First-principles data

| Formula | Space group | Functional | Result | experimental value |
|---|---|---|---|---|
| triclinic Si2Te3 | No. 1 | hybrid DFT (HSE06) | ΔEf -0.1 eV/atom | Si2Te3 (P-31c): formation enthalpy = -18.3 kcal/mol (mass spectrometry of vapour) |
| monoclinic Cu2ZnGeTeS3 | No. 8 | DFT (r2SCAN) | computed band-gap energy 0.4 eV | - |